## Ra2PrInTe5 in Cmc21
r2SCAN+rVV10 results
lowest hole effective mass in any crystal direction: 0.30 m_0
effective hole mass m_h* along the direction of largest mass: 1.81 m_0
DOS effective mass m_d* for holes: 0.87 m_0
energy separation between the highest and second-highest valence bands at the VBM k-point: 0.13 eV
closest approach in energy of the top valence band to the next lower band around the VBM: 0.02 eV
energy separation between the VBM and the opposite-spin valence band edge: 0.00 eV